{"compound": "ThPbOSe₂", "space_group": "P4/nmm, No. 129", "method": "hybrid DFT (HSE06)", "theoretical band-gap energy [eV]": 1.33}
{"compound": "monoclinic AgSbS₂", "space_group": "C2/c, No. 15", "method": "hybrid DFT (HSE06)", "theoretical band-gap energy [eV]": 2.03, "experiment": "band gap 1.7 eV (miargyrite)"}
{"compound": "AgCd2InSe4", "space_group": "Pmn21", "method": "r²SCAN+rVV10", "theoretical band-gap energy [eV]": 0.75}
{"compound": "Ca4La2CTe5", "space_group": "P-3m1", "method": "hybrid DFT (HSE06)", "theoretical band-gap energy [eV]": 0.85}
{"compound": "BiLi₂Cs", "space_group": "Pmmn, No. 59", "method": "hybrid DFT (HSE06)", "theoretical band-gap energy [eV]": 0.90}
{"compound": "RuO₅P", "space_group": "C2/c, No. 15", "method": "hybrid DFT (HSE06)", "theoretical band-gap energy [eV]": 1.88}
{"compound": "Cs2MgHfTe4", "space_group": "C222", "method": "r²SCAN+rVV10", "theoretical band-gap energy [eV]": 1.93}
{"compound": "Cs2LiScI6", "space_group": "P-3m1", "method": "DD-r²SCANH with spin-orbit coupling", "theoretical band-gap energy [eV]": 4.16}